Relaxed structures from a DFT study of these cases:
- an O dangling bond (backed by two Hf) with F in place of the O near the interface of amorphous HfO2 on monolayer MoS2
- an O dangling bond (backed by two Hf) near the interface of amorphous HfO2 on monolayer MoS2

They can include metastable forms and reference structures, such as a clean host or a free molecule. Learned potentials proposed many of the starting structures, and made any amorphous part.

A periodic cell (FH7Hf46Mo16O95S32), relaxed in r2SCAN+rVV10:
197
Lattice="12.6898 0 0 0 10.9897 0 0 0 19.6023" pbc="T T T"
S 7.684 1.429 1.527
S 6.1 4.174 1.538
S 9.296 4.16 1.532
S 12.474 4.164 1.538
S 1.368 6.919 1.528
S 7.687 6.93 1.517
S 10.879 6.912 1.499
S 2.957 9.688 1.538
S 9.289 9.699 1.525
S 12.48 9.682 1.503
S 1.361 1.431 1.55
S 4.514 1.436 1.555
S 10.881 1.436 1.553
S 2.938 4.173 1.574
S 4.507 6.942 1.566
S 6.107 9.687 1.563
Mo 10.885 8.755 3.047
Mo 2.936 0.518 3.116
Mo 6.107 0.522 3.11
Mo 9.275 0.517 3.088
Mo 12.464 0.501 3.095
Mo 1.353 3.255 3.124
Mo 4.529 3.263 3.118
Mo 7.698 3.264 3.082
Mo 10.879 3.271 3.105
Mo 2.941 6.01 3.115
Mo 6.114 6.014 3.089
Mo 9.281 6.01 3.061
Mo 12.465 6.008 3.078
Mo 1.364 8.753 3.074
Mo 4.53 8.766 3.114
Mo 7.704 8.76 3.083
S 10.85 1.421 4.65
S 6.129 4.189 4.65
S 9.279 4.195 4.641
S 7.71 6.931 4.632
S 10.857 6.928 4.601
S 12.467 9.642 4.612
S 9.304 9.653 4.618
S 1.331 1.411 4.662
S 4.524 1.431 4.677
S 7.695 1.44 4.655
S 2.951 4.181 4.684
S 12.456 4.199 4.66
S 1.351 6.93 4.652
S 4.541 6.928 4.663
S 2.931 9.665 4.662
S 6.129 9.673 4.669
H 11.216 7.45 6.987
H 8.987 3.401 7.124
O 2.472 2.047 7.222
O 11.831 10.654 7.257
F 9.142 10.765 7.347
O 12.033 2.566 7.362
H 6.262 5.422 7.413
O 12.101 7.516 7.368
Hf 10.687 1.209 7.515
O 6.678 6.293 7.535
O 1.562 4.759 7.6
O 3.614 6.615 7.614
O 5.3 3.868 7.769
O 4.277 9.788 7.798
O 8.918 2.785 7.875
O 1.871 9.778 7.943
O 5.143 1.082 8.242
Hf 3.074 0.511 8.301
Hf 3.568 4.721 8.252
O 10.989 4.978 8.329
Hf 1.022 2.851 8.352
Hf 12.627 9.292 8.394
O 7.546 8.975 8.461
Hf 6.566 2.58 8.631
Hf 0.072 5.818 8.551
Hf 3.225 8.217 8.617
Hf 5.954 10.2 8.822
O 1.269 7.508 9.044
O 7.488 0.657 9.199
Hf 7.182 7.04 9.238
O 1.02 1.097 9.284
O 10.438 0.713 9.416
O 9.09 6.422 9.413
O 10.682 8.845 9.401
Hf 9.075 10.048 9.389
O 7.458 4.385 9.534
O 2.95 3.192 9.571
Hf 9.587 4.391 9.601
O 5.274 8.083 9.554
O 0.563 4.258 9.893
O 3.684 5.544 10.139
O 3.15 0.168 10.302
O 0.42 9.697 10.348
O 12.168 6.54 10.432
O 5.932 2.525 10.499
O 11.105 3.183 10.57
O 3.036 8.283 10.747
O 8.422 8.534 10.834
O 5.778 10.568 10.758
Hf 10.192 7.344 10.93
O 8.542 2.639 10.989
O 6.48 6.215 11.068
Hf 1.15 0.511 11.181
Hf 0.856 7.928 11.163
Hf 10.298 1.554 11.301
Hf 4.599 6.964 11.281
O 8.858 10.918 11.29
Hf 7.091 1.058 11.408
Hf 2.923 3.993 11.431
O 10.235 5.329 11.368
Hf 6.827 4.153 11.534
Hf 12.181 4.669 11.628
Hf 4.024 10.181 11.839
O 1.494 5.429 11.951
O 1.774 2.295 12.077
O 11.622 8.258 12.117
O 12.032 0.75 12.186
O 4.868 4.247 12.262
O 5.226 8.595 12.47
O 2.061 10.236 12.476
Hf 8.245 9.291 12.75
O 4.527 0.617 13.035
O 6.846 2.427 13.019
O 8.18 4.674 13.014
O 9.267 7.388 12.974
O 1.494 7.882 13.021
O 3.745 6.548 13.123
O 7.124 10.877 13.165
O 9.794 1.686 13.282
O 12.298 3.573 13.356
O 9.94 9.828 13.51
O 12.183 6.147 13.632
O 2.774 4.022 13.667
Hf 1.781 6.071 13.977
Hf 11.05 7.938 14.05
Hf 11.169 0.353 14.129
Hf 1.316 2.591 14.128
O 6.015 5.953 14.176
Hf 8.529 3.015 14.266
Hf 5.019 7.747 14.321
Hf 5.89 0.885 14.435
Hf 4.635 4.466 14.43
Hf 8.049 6.284 14.379
O 7.181 8.316 14.381
Hf 1.597 9.45 14.371
O 12.246 9.585 14.539
O 1.704 0.537 14.653
O 3.552 9.098 14.824
O 4.783 2.502 15.118
O 9.991 6.168 15.119
Hf 11.562 4.778 15.158
O 12.439 1.756 15.335
O 0.932 4.563 15.309
O 10.181 3.268 15.446
O 1.362 7.531 15.366
O 7.519 1.788 15.522
O 7.806 4.528 15.496
O 3.434 5.829 15.459
O 5.705 10.301 15.655
O 10.175 0.535 15.802
O 9.917 8.712 15.867
O 2.258 2.593 16.094
O 5.242 7.798 16.349
O 11.984 6.556 16.39
O 7.848 6.93 16.461
O 5.284 4.505 16.584
Hf 7.08 8.893 16.577
O 1.637 9.674 16.631
Hf 1.274 0.718 16.703
Hf 3.894 9.513 16.835
Hf 11.219 2.089 17.026
Hf 4.229 2.46 17.083
O 11.827 4.09 17.145
Hf 10.166 7.113 17.095
Hf 0.82 7.731 17.233
O 8.073 10.528 17.154
O 3.338 0.529 17.283
Hf 1.22 3.985 17.278
Hf 7.197 5.071 17.315
Hf 10.254 10.185 17.348
O 12.068 0.121 17.395
Hf 3.801 5.991 17.432
Hf 7.743 1.554 17.492
O 1.621 5.926 17.833
O 3.062 7.916 17.788
O 5.797 1.573 17.904
O 11.601 8.465 17.921
O 0.538 2.214 17.998
O 3.245 4 18.035
O 7.827 3.438 18.128
O 5.65 9.427 18.133
O 9.743 1.274 18.184
O 9.166 5.661 18.215
O 8.948 8.508 18.244
O 5.667 6.096 18.502
H 5.846 10.287 18.535
H 9.54 4.875 18.63
H 5.828 6.899 19.013
H 8.825 8.33 19.182

A periodic cell (FH7Hf46Mo16O95S32), relaxed in HSE06+D3(BJ):
197
Lattice="12.6898 0 0 0 10.9897 0 0 0 19.6023" pbc="T T T"
S 1.299 6.908 1.549
S 7.629 6.921 1.55
S 10.813 6.905 1.538
S 12.409 9.674 1.534
S 1.292 1.418 1.572
S 4.453 1.423 1.572
S 7.627 1.418 1.56
S 10.814 1.427 1.589
S 2.872 4.158 1.586
S 6.042 4.162 1.563
S 9.233 4.155 1.567
S 12.403 4.155 1.566
S 4.448 6.928 1.58
S 2.89 9.676 1.557
S 6.046 9.674 1.582
S 9.222 9.686 1.566
Mo 2.872 0.507 3.113
Mo 6.043 0.509 3.11
Mo 9.211 0.506 3.104
Mo 12.402 0.492 3.105
Mo 1.29 3.244 3.121
Mo 4.464 3.251 3.112
Mo 7.634 3.253 3.092
Mo 10.815 3.262 3.118
Mo 2.877 5.998 3.106
Mo 6.049 6.002 3.092
Mo 9.217 6.001 3.078
Mo 12.402 5.998 3.086
Mo 1.299 8.742 3.075
Mo 7.636 8.748 3.094
Mo 10.82 8.746 3.065
Mo 4.464 8.754 3.109
S 1.277 1.403 4.644
S 7.625 1.428 4.642
S 10.793 1.412 4.641
S 6.057 4.177 4.631
S 9.214 4.183 4.634
S 12.399 4.189 4.644
S 1.294 6.919 4.628
S 4.471 6.916 4.637
S 7.639 6.919 4.623
S 10.799 6.918 4.599
S 9.235 9.642 4.614
S 12.409 9.633 4.602
S 2.868 9.655 4.637
S 6.056 9.662 4.649
S 4.459 1.421 4.651
S 2.887 4.17 4.653
H 11.255 7.447 6.949
H 8.997 3.395 7.112
O 2.475 2.039 7.225
O 11.841 10.657 7.259
O 12.042 2.562 7.368
H 6.288 5.424 7.45
O 12.123 7.521 7.356
F 9.157 10.763 7.353
Hf 10.7 1.209 7.519
O 1.579 4.764 7.615
O 6.715 6.288 7.554
O 3.618 6.618 7.645
O 5.314 3.882 7.799
O 4.285 9.799 7.812
O 8.934 2.786 7.862
O 1.879 9.785 7.942
O 5.155 1.088 8.248
Hf 3.076 0.516 8.307
Hf 1.036 2.858 8.349
Hf 3.581 4.73 8.283
O 10.995 5.004 8.329
Hf 12.636 9.295 8.391
O 7.555 8.991 8.48
Hf 6.575 2.586 8.646
Hf 0.082 5.825 8.556
Hf 3.227 8.232 8.619
Hf 5.961 10.217 8.829
O 1.269 7.526 9.047
O 7.496 0.661 9.213
Hf 7.197 7.061 9.248
O 1.05 1.111 9.294
O 10.444 0.716 9.419
O 9.092 6.422 9.434
O 10.695 8.843 9.403
Hf 9.091 10.051 9.397
O 2.945 3.209 9.585
O 7.492 4.355 9.551
Hf 9.611 4.401 9.603
O 5.288 8.088 9.557
O 0.539 4.26 9.877
O 3.712 5.527 10.173
O 3.164 0.165 10.31
O 0.43 9.711 10.344
O 12.198 6.544 10.444
O 5.953 2.524 10.515
O 11.102 3.187 10.584
O 3.049 8.28 10.736
O 8.451 8.536 10.845
O 5.79 10.567 10.764
Hf 10.216 7.344 10.931
O 8.553 2.624 11.021
O 6.484 6.205 11.056
Hf 1.172 0.514 11.185
Hf 0.869 7.95 11.165
Hf 10.309 1.554 11.309
Hf 4.614 6.976 11.276
O 8.874 10.916 11.297
Hf 7.107 1.054 11.419
O 10.262 5.337 11.366
Hf 2.968 3.978 11.463
Hf 6.854 4.145 11.549
Hf 12.204 4.667 11.63
Hf 4.044 10.193 11.849
O 1.518 5.386 11.963
O 1.807 2.286 12.094
O 11.643 8.257 12.116
O 12.051 0.757 12.185
O 4.906 4.219 12.293
O 5.219 8.593 12.478
O 2.078 10.227 12.473
Hf 8.277 9.293 12.759
O 4.56 0.624 13.035
O 6.877 2.417 13.036
O 8.199 4.674 13.031
O 9.291 7.393 12.983
O 1.526 7.868 13.014
O 3.776 6.526 13.12
O 7.143 10.867 13.166
O 9.823 1.685 13.29
O 12.328 3.576 13.359
O 9.968 9.827 13.517
O 12.21 6.147 13.644
O 2.806 4.013 13.682
Hf 1.803 6.062 13.974
Hf 11.074 7.943 14.047
Hf 11.2 0.354 14.125
Hf 1.339 2.589 14.133
O 6.044 5.954 14.189
Hf 8.56 3.016 14.275
Hf 5.035 7.735 14.321
Hf 5.921 0.892 14.435
Hf 4.662 4.468 14.441
Hf 8.078 6.286 14.396
O 7.2 8.312 14.381
Hf 1.62 9.44 14.369
O 12.275 9.587 14.518
O 1.719 0.526 14.655
O 3.575 9.091 14.825
O 4.814 2.501 15.134
O 10.026 6.182 15.129
Hf 11.593 4.781 15.166
O 12.466 1.75 15.333
O 0.961 4.552 15.31
O 10.213 3.273 15.442
O 1.365 7.527 15.358
O 7.549 1.788 15.528
O 7.842 4.536 15.509
O 3.462 5.837 15.458
O 5.727 10.305 15.653
O 10.212 0.531 15.801
O 9.988 8.706 15.873
O 2.282 2.579 16.095
O 5.258 7.807 16.349
O 12.017 6.515 16.433
O 7.871 6.948 16.477
O 5.309 4.514 16.587
Hf 7.078 8.905 16.571
O 1.667 9.664 16.626
Hf 1.303 0.708 16.7
Hf 3.908 9.5 16.834
Hf 11.252 2.077 17.023
Hf 4.254 2.442 17.09
O 11.861 4.063 17.144
Hf 10.212 7.115 17.111
Hf 0.855 7.713 17.235
O 8.102 10.514 17.155
O 3.359 0.521 17.286
Hf 1.247 3.97 17.279
Hf 7.226 5.073 17.325
Hf 10.292 10.181 17.342
O 12.098 0.12 17.398
Hf 3.824 5.976 17.436
Hf 7.771 1.547 17.496
O 1.662 5.906 17.838
O 3.08 7.903 17.787
O 5.825 1.561 17.907
O 11.663 8.454 17.921
O 0.573 2.2 17.995
O 3.272 3.983 18.03
O 7.84 3.431 18.125
O 5.662 9.448 18.129
O 9.768 1.268 18.175
O 9.192 5.657 18.217
O 9.042 8.521 18.271
O 5.683 6.076 18.515
H 5.845 10.32 18.501
H 9.561 4.875 18.631
H 5.842 6.837 19.077
H 8.948 8.395 19.216
